Calculations on Cs4TlF5 (space group I4) with r2SCAN meta-GGA yield an electron mass (in the ab plane) of 1.7 m_e and an electron mass (along c) of 2.1 m_e.

Calculations on C13H13ClN2O (space group P-1) with r2SCAN+rVV10 yield an electron mass (at 6° from b) of 1.6 m_e, an electron mass (at 11° from the normal to the bc plane) of 4.8 m_e and an electron mass (at 4° from the normal to the ab plane) of 40 m_e.

With r2SCAN meta-GGA, we obtain for CsBa2(N3)5 (space group Pnma) an electron mass (along b) of 0.63 m_e, an electron mass (along a) of 2.2 m_e and an electron mass (along c) of 2.2 m_e.

Calculations on ZnVO(SeO3)2 (space group P2_1/c) with r2SCAN+U yield an electron mass (along c) of 1.1 m_e and an electron mass (normal to the bc plane) of 6.9 m_e.

With r2SCAN+U, we obtain for Cd6FeO8 (space group I4/mmm) an electron mass (in the ab plane) of 1.3 m_e and an electron mass (along c) of 2.2 m_e.

With r2SCAN+rVV10, we obtain for U(PO4)F2 (space group Pmmn) an electron mass (along b) of 14 m_e and an electron mass (along a) of 34 m_e.

Calculations on SrCeO2I (space group Cmcm) with r2SCAN+U yield an electron mass (along a) of 0.88 m_e, an electron mass (along c) of 0.88 m_e and an electron mass (along b) of 13 m_e.

Calculations on Na2HoErS4 (space group P2/m) with r2SCAN meta-GGA yield an electron mass (at 3° from the normal to the ab plane) of 0.74 m_e and an electron mass (across that direction) of 0.49 m_e.

With r2SCAN+U, we obtain for LaUO4 (space group R-3m) an electron mass (in the ab plane) of 10 m_e.

Calculations on CAs2O5 (space group P1) with r2SCAN+rVV10 yield an electron mass (at 22° from [110]) of 1.8 m_e, an electron mass (at 17° from [1−1−1]) of 3.0 m_e and an electron mass (at 19° from [01−1]) of 4.4 m_e.

Calculations on NpI4 (space group C2/c) with r2SCAN+rVV10 yield an electron mass (at 20° from [101]) of 17 m_e and an electron mass (along b) of 28 m_e.

Calculations on CsNa2SbO4 (space group I-42m) with r2SCAN meta-GGA yield an electron mass (in the ab plane) of 0.48 m_e and an electron mass (along c) of 0.45 m_e.

With r2SCAN meta-GGA, we obtain for SrAg2GeS4 (space group I222) an electron mass (along a) of 0.20 m_e, an electron mass (along b) of 0.28 m_e and an electron mass (along c) of 0.45 m_e.

Calculations on GaSe2 (space group P-1) with r2SCAN+rVV10 yield an electron mass (at 7° from b) of 0.24 m_e, an electron mass (at 11° from [10−1]) of 1.2 m_e and an electron mass (at 26° from the normal to the bc plane) of 1.4 m_e.

With r2SCAN meta-GGA, we obtain for CaMg3GeN4 (space group Cm) an electron mass (along b) of 0.21 m_e, an electron mass (at 7° from the normal to the ab plane) of 0.28 m_e and an electron mass (at 7° from a) of 0.38 m_e.

Calculations on alumina (space group R-3) with r2SCAN meta-GGA yield an electron mass (in the ab plane) of 0.40 m_e and an electron mass (along c) of 0.43 m_e.